Simulation summary

monoclinic CsRuH2F8 in C2/m, no. 12
functional: r²SCAN
Ru quadrupolar coupling constant CQ (absolute value): 40.6 MHz
position of the highest-frequency peak in the ruthenium NQR spectrum: 11.9 MHz
hydrogen electric field gradient (Vzz): 3.55 ×10²¹ V/m²
EFG asymmetry (H): 0.00
H quadrupolar coupling constant CQ (absolute value): 0.246 MHz
position of the highest-frequency peak in the hydrogen NQR spectrum: 0.184 MHz

Cu2(SO4)3 in R-3
functional: r²SCAN
ab-plane hole mass: 8.1 m_0
hole effective mass along c: 5.5 m_0

cubic AuSbF6 in Fm-3m, no. 225
functional: r2SCAN + SOC
energy separation of the spin-split valence bands: 0.00 meV
valence-band spin-splitting constant: 0.00 eV Å
SOC-induced conduction-band spin splitting: 0.00 meV
spin-splitting parameter α of the conduction band: 0.00 eV Å

tetragonal Sr5Mg4Ga in P4/mmm, no. 123
functional: r²SCAN
shear modulus μ: 14.9 GPa
Young's modulus E: 36.7 GPa
Poisson coefficient: 0.23
density: 2.86 g/cc
bulk modulus: 22.8 GPa
universal anisotropic index: 1.6

triclinic BaCu2P2Se6 in P-1, no. 2
functional: HSE
theoretical Eg: 2.00 eV

cubic AuZr2S4 in Fd-3m, no. 227
functional: r²SCAN
ωp: 2.88 eV
√⟨v_F²⟩: 3.79 ×10⁵ m/s
ρ0 × λ: 23.6 ×10⁻¹⁶ Ω m²

rhombohedral MnTiS3 in R-3, no. 148
functional: r²SCAN
me*: 1.90 m_0

monoclinic SrF4 in C2/m, no. 12
functional: r²SCAN
band gap pressure coefficient: -137 meV/GPa
theoretical band-gap deformation potential dE_g/d ln V: 2.40 eV
theoretical change in the smallest direct energy gap per unit volumetric strain: 2.13 eV
bulk modulus: 17.5 GPa

tetragonal Ti5MnSb2 in I4/mcm, no. 140
functional: r²SCAN
Ti 3d PDOS per atom integrated over occupied states: 3.0
occupied Ti 3d band center relative to the Fermi level: -1.56 eV
Mn 3d PDOS per atom integrated over occupied states: 5.7
occupied Mn 3d band center relative to the Fermi level: -2.40 eV
Sb 5s PDOS per atom integrated over occupied states: 1.5
occupied Sb 5s band center relative to the Fermi level: -10.48 eV

trigonal NaAgNpBr6 in P-31c, no. 163
functional: r2SCAN+U
Np-projected spin moment magnitude from a calculation with spin-orbit coupling: 2.85 μB

tetragonal Sr2RhN in P4/mmm, no. 123
functional: r2SCAN+rVV10
volume-specific absorption cross-section σ_abs/V of a small sphere in H₂O (400–700 nm): 38 μm²/μm³
volume-specific absorption cross-section σ_abs/V of a small sphere in H₂O (700–1350 nm): 7.7 μm²/μm³

rhombohedral Tl2SrO2 in R-3m, no. 166
functional: r2SCAN+rVV10 shifted to the HSE06 gap
theoretical optical absorption onset relative to Eg: 0.27 eV
direct optical absorption onset E_onset at 10 μm⁻¹: 3.20 eV
α at 589 nm (direct transitions only): 0.00 per μm
η_max of an ideal 0.5 μm thick solar cell (direct transitions only): 8.1 %

beta-Nb2C
functional: r²SCAN
volume-specific absorption cross-section σ_abs/V of a small sphere in H₂O (400–700 nm): 12 μm²/μm³
volume-specific absorption cross-section σ_abs/V of a small sphere in H₂O (700–1350 nm): 4.7 μm²/μm³

monoclinic K2Nd2PaSe6 in C2/m, no. 12
functional: r2SCAN+rVV10
valence-band hole effective mass at an angle of 2° to a: 36 m_0

monoclinic Ni4Au2Sn7 in C2/m, no. 12
functional: r²SCAN
DOS at EF with SOC: 0.34 per eV per atom

monoclinic Cs2La2US6 in C2/m, no. 12
functional: r2SCAN+rVV10
hole effective mass along b: 15 m_0
valence-band hole effective mass at an angle of 3° to a: 38 m_0

cubic K2USbO6 in Fm-3m, no. 225
functional: r2SCAN+U
enthalpy of formation: -2.54 eV atom⁻¹

rhombohedral TlAsF6 in R-3, no. 148
functional: r²SCAN
me* (DOS): 2.0 m_0
effective density of states at the conduction band edge at room temperature: 7e+19 per cm³
energy offset of the second conduction band from the first: 2.25 eV
effective hole mass: 4.0 m_0
hole DOS effective mass: 13 m_0
valence-band effective DOS at room temperature: 1.2e+21 per cm³

tetragonal Hf2CuSb3 in P-4m2, no. 115
functional: r²SCAN
real permittivity ε′ at 633 nm: -1.8
imaginary part of the dielectric constant at a wavelength of 633 nm: 18

cubic MgNi4Sn in F-43m, no. 216, 119Sn Mössbauer parameters
functional: r²SCAN
Sn isomer shift relative to CaSnO3 or SnO2: 1.57 mm/s
Sn Mössbauer ΔEQ: 0.00 mm/s

tetragonal U6Co in I4/mcm, no. 140
functional: r²SCAN
saturation magnetic polarisation Js: 0.14 T
DOS spin polarization at EF: 10 %

orthorhombic PdIn5 in Pmma, no. 51
functional: r²SCAN
density of electronic states at εF: 0.35 per eV per atom

Hf3NbFe2 in P4/mmm
functional: r²SCAN
mean Bader atomic volume of hafnium: 15.1 Å^3
mean Bader atomic volume of niobium: 22.2 Å^3
mean Bader atomic volume of iron: 17.5 Å^3

tetragonal Y3Co2Cu in P4/mmm, no. 123
functional: r²SCAN
highest spin moment in any atom-centred sphere: 1.43 μB

PrPdAl in P-62m
functional: r²SCAN
ωp: 3.23 eV
√⟨v_F²⟩: 3.81 ×10⁵ m/s
ρ0 × λ: 19.2 ×10⁻¹⁶ Ω m²
plasma frequency along the direction where it is lowest: 2.58 eV
maximum plasma frequency: 4.24 eV
ρ0λ along the best axis: 11.4 ×10⁻¹⁶ Ω m²

tetragonal Zr2VFe5B2 in P4/mbm, no. 127
functional: r²SCAN
B 2p PDOS per atom integrated over occupied states: 2.7
occupied B 2p band center relative to the Fermi level: -3.73 eV

hexagonal Ir6Ga3Sn2B2 in P-62m, no. 189
functional: r²SCAN
gallium electric field gradient (Vzz): -8.61 ×10²¹ V/m²
EFG asymmetry (Ga): 0.64
Ga quadrupolar coupling constant CQ (absolute value): 35.6 MHz
position of the highest-frequency peak in the gallium NQR spectrum: 19.0 MHz
tin electric field gradient (Vzz): 9.95 ×10²¹ V/m²
EFG asymmetry (Sn): 0.00

monoclinic Au3Sn2Ge2 in C2/m, no. 12
functional: r²SCAN
imaginary dielectric function ε2 (interband only) at 3 eV: 11
imaginary dielectric function ε2 (interband only) at 5 eV: 4.1

PmZn3P3 in P63/mmc
functional: r²SCAN
enthalpy of formation: -0.74 eV atom⁻¹

monoclinic C8H8Br2 in P21/c, no. 14
functional: HSE
theoretical smallest direct band-gap energy Eg,dir: 4.07 eV
theoretical band gap with SOC: 3.90 eV

AgCrO4 in Cmcm
functional: r²SCAN
atomic volume: 14.0 Å^3/atom

tetragonal NbRuPtZn in I-4m2, no. 119
functional: r²SCAN
niobium electric field gradient (Vzz): -1.69 ×10²¹ V/m²
EFG asymmetry (Nb): 0.00
Nb quadrupolar coupling constant CQ (absolute value): 13.1 MHz
position of the highest-frequency peak in the niobium NQR spectrum: 2.18 MHz
ruthenium electric field gradient (Vzz): 2.98 ×10²¹ V/m²
EFG asymmetry (Ru): 0.00